Computed values

DD-RSH-CAM run on MgAl2O4 spinel, magnesium-site antimony (remark: the host's gap may be too wide) finished: (3+/2+) thermodynamic transition level above the valence band edge = 4.00 eV, (3+/2+) thermodynamic transition level below the conduction band edge = 5.24 eV, (2+/+) thermodynamic transition level above the valence band edge = 4.33 eV, (2+/+) thermodynamic transition level below the conduction band edge = 4.91 eV, (+/0) thermodynamic transition level above the valence band edge = 6.69 eV, (+/0) thermodynamic transition level below the conduction band edge = 2.55 eV
rev-vdW-DF2 run on reaction SiH3CH3* → CH3* + SiH3* on Si-terminated TaSi2(10-12) precovered with 7.9 CH3 per nm², lateral cell area: 1.53 nm² (remark: this method missed its lab check on clean surfaces' barriers; the layer has a lower arrangement that the search missed; the barrier may be too high, as the path starts above the reactants' lowest state; the surface itself rearranges; counts from the reactant's rearranged layer; the top may be too high, as its layer is in a higher form than the reactant's; the clean surface's value is doubtful; further bonds break past the saddle) finished: difference in gas-referenced transition-state energy between the covered and clean surfaces (covered − clean) = 1.69 eV